Simulation summary

formula & symmetry & case & theory & remark & result \\
\hline
rhombohedral Ba$_{3}$Ca$_{3}$Bi$_{2}$SbH$_{3}$ & R32 & - & DFT (r2SCAN) & - & calculated smallest direct gap 1.106 eV \\
tetragonal Cu$_{2}$AlBSe$_{4}$ & I$\bar{4}$ & -1.5% uniaxial strain along [001] & vdW-DF3-opt1 & - & strain energy 0.967 meV/atom; uniaxial normal stress (compression negative) -0.959 GPa \\
rhombohedral ScNbC$_{2}$ & R$\bar{3}$m & - & r2SCAN-L & - & formation enthalpy -0.79 eV per atom \\
HgCdS2 & Cm & on the lattice of HgZnS2 & DD-RSH-CAM & doubtful: a control may not isolate what it is meant to, or may not be quite as described & calculated smallest direct gap 1.880 eV \\